Computed values

formula & symmetry & theory & remark & result \\
\hline
tetragonal Al5Ni4Co & P4/mmm, #123 & r²SCAN & - & average spin moment ms per Co site including the moments it induces 0.64 μB \\
cubic RuMn4Ta & F-43m, #216 & r²SCAN & - & average spin moment ms per Mn site including the moments it induces 2.68 μB \\
orthorhombic MnCaBaS3 & Pnma, #62 & r²SCAN & - & average spin moment ms per Mn site including the moments it induces 4.89 μB \\
tetragonal Co2LaGe2 & I4/mmm, #139 & r²SCAN & With all its spins parallel, the crystal lies 25 meV per spin above this order in r2SCAN, which is far less than in the model. So its spins don't follow the model, and none of these values can be relied on & average spin moment ms per Co site including the moments it induces 1.06 μB \\
Nd3MnGaS7 & P63 & r²SCAN & - & average spin moment ms per Mn site including the moments it induces 4.92 μB \\
orthorhombic dysprosium manganite & - & r2SCAN+U & - & average spin moment ms per Mn site including the moments it induces 4 μB \\
trigonal W2CrCsO8 & P-3m1, #164 & r2SCAN+U & - & average spin moment ms per Cr site including the moments it induces 3 μB \\
PbGdF5 & C2/c & r²SCAN & - & average spin moment ms per Gd site including the moments it induces 7 μB \\
Sr2FeSbO6 & P21/c & r²SCAN & - & average spin moment ms per Fe site including the moments it induces 4.92 μB \\
trirutile-type lithium hexafluoromolybdate(IV) & - & r2SCAN+U & - & average spin moment ms per Mo site including the moments it induces 2 μB \\
SrNbF6 & R-3m & r²SCAN & - & average spin moment ms per Nb site including the moments it induces 1 μB \\
trigonal Pt3Co2Ti4 & P-3m1, #164 & r²SCAN & - & average spin moment ms per Co site including the moments it induces 1.86 μB \\
monoclinic TiCr2Na3Te6 & C2/m, #12 & r2SCAN+rVV10 & - & average spin moment ms per Cr site including the moments it induces 3 μB; average spin moment ms per Ti site including the moments it induces 1 μB \\
rhombohedral MnZnLa2O6 & R-3, #148 & r2SCAN+U & - & average spin moment ms per Mn site including the moments it induces 3 μB \\
orthorhombic lanthanum titanium trioxide & Pnma, #62 & r2SCAN+U & - & average spin moment ms per Ti site including the moments it induces 1 μB \\
cubic Os4EuSb12 & Im-3, #204 & r2SCAN+U & - & average spin moment ms per Eu site including the moments it induces 6.31 μB \\
cubic Mn2Nb & Fd-3m, #227 & r²SCAN & With all its spins parallel, the crystal lies 61 meV per spin above this order in r2SCAN, which is far less than in the model. So its spins don't follow the model, and none of these values can be relied on & average spin moment ms per Mn site including the moments it induces 2.45 μB \\
orthorhombic Ba2GdC2O6F3 & Pbcn, #60 & r²SCAN & - & average spin moment ms per Gd site including the moments it induces 7 μB \\
cubic perovskite SrFeO3 & Pm-3m & r²SCAN & - & average spin moment ms per Fe site including the moments it induces 3.93 μB \\
monoclinic FeCaO2I & C2/m, #12 & r²SCAN & - & average spin moment ms per Fe site including the moments it induces 4.78 μB \\
monoclinic Na3CrP2O8 & C2/m, #12 & r2SCAN+U & - & average spin moment ms per Cr site including the moments it induces 3 μB \\
orthorhombic NiCu3O6 & Cmmm, #65 & r²SCAN & - & average spin moment ms per Ni site including the moments it induces 1.16 μB \\
Ta3W(PO4)6 & R3 & r2SCAN+U & - & average spin moment ms per W site including the moments it induces 3 μB \\
monoclinic CuTi2O10P2 & P2_1/c, #14 & r2SCAN+U & - & average spin moment ms per Cu site including the moments it induces 1 μB \\
hexagonal Sn3La5C & P6_3/mcm, #193 & r²SCAN & - & average spin moment ms per Sn site including the moments it induces 0.14 μB; average spin moment ms per C site including the moments it induces 0.06 μB \\
tetragonal Al8Cr4Yb & I4/mmm, #139 & r²SCAN & - & average spin moment ms per Cr site including the moments it induces 3.3 μB \\
CrSbSe & P21/c & r²SCAN & - & average spin moment ms per Cr site including the moments it induces 3 μB \\
monoclinic GaNiZnO4 & C2/c, #15 & r2SCAN+U & - & average spin moment ms per Ni site including the moments it induces 1 μB \\
trigonal RhMn2Sr3O9 & P-3m1, #164 & r²SCAN & - & average spin moment ms per Mn site including the moments it induces 3.9 μB \\
orthorhombic Ga5CrTi6 & Immm, #71 & r²SCAN & - & average spin moment ms per Cr site including the moments it induces 1.66 μB \\
orthorhombic TaSnTi2O8 & Cmmm, #65 & r2SCAN+U & - & average spin moment ms per Ti site including the moments it induces 0.50 μB \\
Sr2MnN2 & C2/m & r²SCAN & - & average spin moment ms per Mn site including the moments it induces 2.26 μB \\